Crystal, Space group, Case, Method, Mean lateral strain ε_lat [%]
Zn4CdSe2Te3, R3m, +1% strain applied along the [1-100] axis, HSE06 hybrid DFT, -0.279
Ta2ZrHfGe2, I4mm, +1% strain applied along the [110] axis, r2SCAN meta-GGA, -0.145
scheelite-type YVO4, I41/a, +1% uniaxial strain along [001], r2SCAN meta-GGA, -0.263
Y2CN2O2, P63/mmc, +2.25% uniaxial strain along [0001], r2SCAN meta-GGA, -0.670
SnGeBi2Te5, R3m, +0.8% strain applied along the [1-100] axis, r2SCAN+rVV10, -0.242
Zn2CdSTe2, I-4m2, -3% strain applied along the [001] axis, HSE06 hybrid DFT, 1.149
CuHfSc2, P4/mmm, -1% strain applied along the [001] axis, r2SCAN meta-GGA, 0.321
IrSb, P63/mmc, +3.6% strain applied along the [1-100] axis, GGA-PBEsol, -1.331
L10 AuCu, P4/mmm, +2% uniaxial strain along [110], r2SCAN meta-GGA, -0.971
Mo3TiSi2C6, P3m1, +0.75% strain applied along the [0001] axis, r2SCAN meta-GGA, -0.225
AlN, -, -0.5% strain applied along the [0001] axis, r2SCAN meta-GGA, 0.098
CdSe, R3m, -1% strain applied along the [1-100] axis, HSE06 hybrid DFT, 0.347
Zn2SiO4, I-42m, -0.5% strain applied along the [001] axis, r2SCAN meta-GGA, 0.212
Ga4N3As, P3m1, -1.5% strain applied along the [1-100] axis, r2SCAN meta-GGA, 0.421
ScAgGa, P-6m2, -0.75% uniaxial strain along [1-100], r2SCAN meta-GGA, 0.233
face-centered tetragonal In, -, -0.8% strain applied along the [110] axis, r2SCAN meta-GGA, 0.247